Calculated properties

With r²SCAN, we obtain for W substituting for Mo (next to 12 Al) in TiMo2Al8 (space group Cm) (1 in 10) a lattice parameter a of 9.240 Å, a b-axis lattice constant of 3.710 Å, a lattice constant c of 9.938 Å, a mean distance between the dopant and its 12 nearest neighbours of 2.783 Å and a relative change in volume per atom of -0.022 %.
Calculations on the (11-20) surface of Rb2NaMnH6 (space group P-3m1) (5.9 Å film) with r2SCAN+SOC yield a magnetic moment per atom of 0.20 μB per atom.
Calculations on a neutral hydrogen monovacancy (site 1 of 4) in Cs2 H5 N1 (space group No. 8) (32-atom supercell, referenced to the pure elements) with GGA-PBEsol yield an E_f of 0.89 eV.
With LDA, we obtain for Cu substituting for Co in Co2AuSn4 (space group R-3m) (1 in 8) a density of electronic states g(E) within roughly 0.4 eV on either side of the Fermi level of 0.553 states/eV per atom.
With GGA-PBEsol, we obtain for a hafnium-on-aluminum substitution in zinc-blende AlSb (1 in every 27 substituted) a net magnetic moment of the simulation cell (spin only) of 1 μB and a maximum local spin moment of 0.396 μB.
With r2SCAN+rVV10, we obtain for C1 Si2(100) surface (space group No. 119) (film thickness 6.5 Å) a density of electronic states g(E) within roughly 0.2 eV on either side of the Fermi level of 0.130 states/eV per atom.
Calculations on the (001) surface of KGeTe3 (space group P-1) (19.6 Å film) with HSE yield a theoretical VBM–CBM gap of 0.31 eV.
With GGA-PBEsol, we obtain for Ge3 Ir4 Sc1 Sr2 (space group No. 115) a density of electronic states g(E) within roughly 0.4 eV on either side of the Fermi level of 0.465 states/eV per atom.
Calculations on Cu1 Hf1 Pd1 Pt1(100) surface (space group No. 119) (film thickness 5.9 Å) with r2SCAN+SOC yield a work function φ of 4.40 eV.
Calculations on Co1 Ir1 Sc1 Sn1(110) surface (space group No. 216) (film thickness 8.9 Å) with r²SCAN yield a mean NN distance of 2.662 Å, a height difference between the highest and lowest nuclei in the film of 7.022 Å and a minimum distance between any two atoms of 2.590 Å.
Calculations on a neutral ruthenium-on-platinum antisite defect (5-fold site) in Ga4 Pt3 Ru1 Y2 (space group No. 115) (40-atom supercell, referenced to the pure elements) with HSE (remark: doubtful: it includes the strain energy of another functional's geometry) yield an E_f of 1.69 eV.
With r²SCAN, we obtain for As1 Ga4 N3(010) surface (space group No. 8) (film thickness 5.0 Å) an ionisation energy of 5.49 eV.
Calculations on a neutral F interstitial in Cs2OsO2F4 (space group C2/m) (36-atom cell) with r2SCAN+D3(BJ)-ATM yield a net magnetic moment of the simulation cell (spin only) of 1 μB.
Calculations on Cu1 La3 (space group No. 44) with GGA-PBEsol yield a lattice parameter a of 3.598 Å, a b-axis lattice constant of 10.88 Å and a lattice constant c of 5.755 Å.
Calculations on Al1 Ba1 Ir1 O6(11-20) surface (space group No. 149) (film thickness 5.1 Å) with TM yield an EA of 4.88 eV.
Calculations on Mn substituting for Fe (next to 3 Fe and 5 Si) in Fe11Si5 (space group Pm-3m) (1 in 22) with MACE-MPA-0 (machine-learned potential) yield an energy of substitution of 0.09 eV.
With GGA-PBEsol, we obtain for Co1 Pt4(10-11) surface (space group No. 166) (film thickness 4.7 Å) a work function φ of 5.69 eV.
With GGA-PBEsol, we obtain for Ba1 Sn2 Te3 (space group No. 164) a minimum optical phonon frequency ω_min at the Γ point (imaginary modes negative) of 41.42 cm⁻¹.
With PBEsol+DMFT, we obtain for Fe substituting for Rh in NbRhNi4 (space group F-43m) (1 in 4) a largest paramagnetic-state d-shell local moment at long times of 2.606 μB and a largest instantaneous d-shell magnetic moment of 2.800 μB.
Calculations on Mo3Se2S2Te2 (space group Cm) with r2SCAN+rVV10 (remark: doubtful) yield an electron effective mass of 0.66 m_0.
Calculations on Ni2 Pu2 Sn1(100) surface (space group No. 127) (film thickness 7.0 Å) with MACE-MPA-0 (machine-learned potential) (remark: not the ground state) yield an E_surf of 1.23 J m⁻².
Calculations on a neutral potassium monovacancy (site 2 of 2) in As1 Cu2 K4 Sb1 (space group No. 38) (32-atom host supercell) with SOGGA yield a theoretical largest energy gap near the Fermi level of 0.989 eV and a theoretical ε(lowest unoccupied) − ε(highest occupied) of 0.000 eV.
Calculations on a neutral iridium monovacancy (site 1 of 2) in Ag1 Ir2 Li1 O6 (space group No. 146) (40-atom supercell, referenced to the pure elements) with GGA-PBEsol yield an E_f of 1.87 eV.
With GGA-PBEsol, we obtain for Ba1 Ca1 O1 Sb2 Sr2 (space group No. 107) a direction-averaged hole mass mh (harmonic mean) of 0.236 m_0, a Hill-averaged shear modulus GH of 23.71 GPa, an aggregate Young's modulus Y (VRH) of 58.89 GPa, a C11 of 82.92 GPa, a C12 of 22.67 GPa and a C13 of 22.32 GPa.